Simulation summary

Q: What does GFN1-xTB (tight binding) give for CSi5 [P-6m2] (under biaxial strain of -0.5% in the (0001) plane)?
A: The density of states within about 0.4 eV of the Fermi level is 0.149 states/eV per atom, the energy relative to the unstrained cell is 0.603 meV/atom and the mean in-plane stress, positive in tension is -1.001 GPa.

Task: estimate the LDA result for Sn2Te3S [Cm].
Answer: density of states within about 0.4 eV of the Fermi level 0.448 states/eV per atom

Task: estimate the GGA-PBEsol result for NbNi9Ga2 [P4/mmm] ((001)-plane biaxial strain: +2%, cell clamped out of plane) (remark: doubtful: the average over energy may be far from the value at the Fermi level itself, and can even change the other way).
Answer: density of states within about 0.4 eV of the Fermi level 0.570 states/eV per atom

Q: What does GGA-PBEsol give for Si3C2Ge [P3m1] (remark: doubtful)?
A: The density of states within about 0.4 eV of the Fermi level is 0.148 states/eV per atom.